{"formula": "L12 Pd3Au(111) slab", "xc": "RPBE", "RPBE-calculated adsorption energy E_ads for CO [eV]": -1.63, "RPBE-calculated adsorption energy E_ads for COOH [eV]": -0.42, "E_ads(CO) − E_ads(COOH) (RPBE) [eV]": -1.21}
{"formula": "trigonal Ba9Ca17SnO27", "sg": "P3m1, trigonal", "case": "nonmagnetic calculation", "xc": "r2SCAN0", "ΔEf [eV/atom]": -2.9}